Simulation summary

unimolecular decomposition of Nb(O)H₂(g) to Nb(O)H(g) and H(g) / PBE0-D3(BJ)//ωB97X-D3(BJ) (remark: not checked against measurements) / ΔE_diss(0 K) 2.76 eV
alpha-quartz SiO2 (space group P3221), interstitial C, charge -1, spin 1/2, about C1 symmetry, nucleus: C with 1 O at 1.33 Å and 2 Si at 1.81 Å, part of the defect and with the most spin / PBEsol on HSE06 geometries / isotropic HFCC for ¹³C 22.6 MHz / anisotropic ¹³C HFC A_aniso (A∥ = A_iso + 2A_aniso) 50.6 MHz / spin-up minus spin-down electron count in the atom's Voronoi cell 0.566 electrons
gaseous MgCl(NHtBu), name: (tert-butylamido)chloromagnesium / binary-encounter-Bethe (BEB) theory on Hartree-Fock orbitals with an ωB97M-V threshold (remark: not checked against measurements) / σ_ion (total, electron impact, 70 eV) 18.5 Å² / σ_ion (total, electron impact, 100 eV) 17.9 Å² / σ_ion (total, electron impact, 200 eV) 14.0 Å² / σ_ion (total, electron impact, 500 eV) 8.10 Å² / σ_ion (total, electron impact, 1000 eV) 4.88 Å²
Ga-substituted wurtzite Al₀.₆₇Sc₀.₃₃N (25% cation-site substitution), fully relaxed, single Al₂₀Sc₁₆Ga₁₂N₄₈ SQS / HSE06 hybrid DFT (remark: the same calculation in r2SCAN+rVV10 missed its lab check) / thickness-mode electromechanical coupling coefficient kt² 15.8 %
bare InP (110) surface, reaction AsH2C(CH3)3(g) → AsHC(CH3)3* + H* (dissociative adsorption; AsHC(CH3)3 goes to the In atom and H to the P atom) at two top atoms that surface each other across a trough (bare In and bare P), slab area 1.47 nm² per cell / transition-state theory on rev-vdW-DF2//r2SCAN+rVV10 (remark: r2SCAN+rVV10 missed its lab check on barriers) / decadic logarithm of the unimolecular rate constant (s⁻¹) for reaction of the adsorbed complex at 400 °C 10.5 / decadic logarithm of the unimolecular rate constant (s⁻¹) for reaction of the adsorbed complex at 550 °C 10.9 / decadic logarithm of the unimolecular rate constant (s⁻¹) for reaction of the adsorbed complex at 700 °C 11.2
oxygen vacancy (V_O) in amorphous indium gallium zinc oxide with In:Ga:Zn = 2:3:1 / r2SCAN meta-GGA (remark: a learned potential made the glass; not checked against measurements) / sample-to-sample σ of the long-range Em referenced to the deepest site, q = +2 0.26 eV
amorphous mixed oxide of indium, gallium and zinc in the atomic proportions 2:2:1, O atom (bonded to 1 In, 1 Ga and 1 Zn at 1.81 to 2.11 Å), defect-free quenched configuration #1 / r2SCAN with semicore states (remark: such values missed their lab check; a learned potential made the glass) / C_Q (e²qQ/h) of ¹⁷O 6.14 MHz
zinc-blende AlP (space group F-43m), interstitial As / HSE06 hybrid DFT (remark: a lower state may be missing; the guest may have taken a host atom's site; this method missed its lab check) / transition level ε(3+/+) measured from the VBM 0.37 eV / transition level ε(3+/+) measured down from the CBM 1.91 eV
gas-phase ion-pair formation e⁻ + IrCp(CO)(NMe3) → IrCp(CO)⁻ + NMe3⁺ + e⁻ / r2SCAN-D4//ωB97X-D3(BJ) (remark: not checked against measurements) / thermochemical threshold Eth(0 K) 7.47 eV
Cl on O's site in amorphous Ga2O3, at an O site originally bonded to Ga at 1.86 Å, Ga at 1.94 Å, Ga at 2.05 Å, Ga at 2.08 Å, Fermi level at the conduction band minimum, against ½Cl2 and ½O2 / HSE06 hybrid DFT (remark: a learned potential made the glass; not checked against measurements; one site in one model; the ion has left its site, so it's more like an interstitial near a neutral vacancy; includes a lasting rearrangement of the glass) / E_f (q = -1) 3.09 eV
wurtzite AlN (space group P63mc), Ca on Al's site, charge -1, no free-carrier scattering, 1e20 defects/cm³, averaged over directions / HSE06 (partly with r2SCAN force constants) + T-matrix and Boltzmann transport (remark: the same calculation in r2SCAN missed its lab check on dopants that give free carriers; the defect's scattering is probably a little low) / phonon thermal conductivity degradation (T = 300 K) 53 % / defect-induced thermal resistivity at 300 K 3.3 m K/kW
dimerized Si(100) (2×1) with a monolayer of Cl, one on each dimer atom, I atom (bonded to Si of the surface) of reacted HfI4 (split into ClHfI3 (with Cl from the slab, with no bond to the surface) and I (on Si)), surface coverage 0.85 nm⁻² / PBEsol ΔSCF on r2SCAN+rVV10 geometries (remark: not checked against measurements; other products may be lower) / I 3d5/2 XPS chemical shift referenced to the I atom bonded to Hf in the free HfI₄ molecule -1.36 eV